First-principles data

Calculations on an O atom (neighbours Zn at 1.98 Å (which has 4 O), In at 2.11 Å (6 O), In at 2.13 Å (6 O), Zn at 2.19 Å (5 O)) in low-density non-crystalline InGaZnO4 (mass density 5.53 g/cm³) (defect-free, melt-quenched sample 1) with r2SCAN ΔSCF (remark: not checked against measurements; a learned potential made the glass) yield a core-level O 1s binding-energy shift (relative to its element's mean in the defect-free film) of -0.46 eV.
Calculations on an O atom (bonded to 2 Si at 1.60 to 1.68 Å with an angle of 153°; 2.5 Å from the defect's centre; 0.3 Å into the amorphous SiO2 from the interface) at a regular Si-Si bond with added H (charge -1; 1.2 Å into the Si from the interface) in a stack of crystalline Si(001) with a nitrided SiO2 overlayer with HSE06 ΔSCF (remark: atoms' shifts narrowly missed their lab check; one small model of the interface; atoms move off their sites) yield a core-level O 1s binding-energy shift (relative to the same atom without the defect) of -0.77 eV.
Calculations on an O atom (bonded to 1 H at 0.98 Å and 2 In at 2.05 to 2.15 Å; bonded to the added H; 2.9 Å into the amorphous In2O3 from the interface) at an O vacancy with added 2 H (charge +4; 0.3 Å into the amorphous In2O3 from the interface) in a stack of amorphous HfO2 on an amorphous In2O3 substrate with HSE06 ΔSCF (remark: atoms' shifts narrowly missed their lab check; one small model of the interface; includes a wider rearrangement of the stack; atoms move off their sites; the passivant doesn't stay bonded at the defect) yield a core-level O 1s binding-energy shift (relative to the mean line inside the amorphous In2O3 without the defect) of 2.01 eV.
Calculations on an O atom (of a hydroxyl; neighbours In at 2.21 Å (which has 6 O), In at 2.25 Å (6 O), In at 2.41 Å (7 O); H at 0.973 Å; 0.97 Å from the defect) at interstitial H (charge +1; as a hydroxyl; nearest metals In at 2.7 Å, In at 2.8 Å, In at 2.8 Å, Ga at 3.0 Å and In at 3.2 Å) in In-Ga-O in the amorphous phase (In:Ga at. ratio 3:1) with LAK ΔSCF on r2SCAN geometries (remark: a learned potential made the glass; includes a lasting rearrangement of the glass; without the cell's charged background, about 0.2 eV higher per unit of positive charge) yield a core-level O 1s binding-energy shift (relative to its element's mean in the defect-free film) of 1.59 eV.